DFT results

When tetragonal CaMgO8W2 in No. 82 is calculated with HSE06 hybrid DFT (remark: doubtful: it includes the strain energy of another functional's geometry), the energy of mixing from CaWO4 and MgWO4 in the I41/a structure is 18.20 meV/atom.